When the (010) facet of orthorhombic hafnium(IV) silicate in Cmmm, orthorhombic (13.1 Å slab) is calculated with HSE06@PBE, the ionization potential (IP) is 8.50 eV. When the neutral N vacancy (site 3 of 4) in trigonal ordered Ga0.75Al0.25N in P3m1, trigonal (periodic cell with 32 atoms) is calculated with GGA-PBE, the average nearest-neighbor outward relaxation at the defect site is -0.021 Å and the maximum displacement of a host atom from its unrelaxed position is 0.162 Å. We ran GGA-PBEsol on tetragonal ordered Pt5CdAs0.5P0.5 in I4/mmm, tetragonal (remark: doubtful) and found that its density of states within about 0.4 eV of the Fermi energy is 0.429 states/eV per atom. When InAlO3 in R32 is calculated with HSE06@PBE, the theoretical largest E_g near the Fermi energy is 3.954 eV and the theoretical electronic gap between occupied and empty levels is 3.954 eV. We ran vdW-DF-cx on trigonal NbWS2Se2 in P3m1, trigonal and found that its density of states within about 0.4 eV of the Fermi energy is 0.383 states/eV per atom. When trigonal ordered MoS0.5Se1.5 in P-3m1, trigonal is calculated with HSEsol, the theoretical largest E_g near the Fermi energy is 1.090 eV and the theoretical electronic gap between occupied and empty levels is 1.090 eV. When the (11-20) facet of trigonal MgAl2Si2 in P-3m1, trigonal (8.1 Å slab) is calculated with GGA-PBEsol, the density of states within about 0.2 eV of the Fermi energy is 0.126 states/eV per atom. When Ta-site Zr in rhombohedral Hf2TaWC3 in R3m, rhombohedral (on 1 of 4 sublattice sites) is calculated with r²SCAN (remark: doubtful: it includes the strain energy of another functional's geometry), the energy of substitution is -0.39 eV.